dysprosium nickel antimonide DyNiSb [F-43m, cubic], (110) surface plane, 4.4 Å thin film by DFT-PBEsol → magnetic moment per atom 1.60 Bohr magnetons per atom
L21 Ru2FeSi, (110) surface plane, 8.3 Å thin film by PET-OMat-S (machine-learned potential) → surface formation energy 2.14 J/m2
copper zinc sulfide CuZnS2 [P3m1, trigonal], at a (0001) biaxial strain of +2% by DFT-PBEsol → a-axis lattice constant 3.741 angstrom, c 6.087 angstrom
AgHF2 [R-3m, rhombohedral], neutral fluorine interstitial, calculated in a cell of 52 atoms by DFT-PBE → largest displacement magnitude among host-lattice atoms 0.648 angstrom
lithium indium silver oxide LiInAg6O4 [R-3m, rhombohedral] by DFT-PBE → electron effective mass 0.33 m₀
In2GaP3 [Cm] by DFT-PBEsol (remark: doubtful: it relaxed to a cell whose proportions differ from the given one's by over 8%) → V/N 23.5 Å³ per atom
tin arsenide Sn4As3 [R-3m, rhombohedral], (10-11) surface plane, 7.0 Å thin film by PET-OMat-S (machine-learned potential) → surface formation energy 0.42 J/m2
Ge5SiN8 [R-3m], Bi substituting for Ge (4-fold site), 1 in 10 by SCAN (remark: doubtful) → net spin magnetisation per cell 0.436 Bohr magnetons, max. atomic spin moment ms 0.078 Bohr magnetons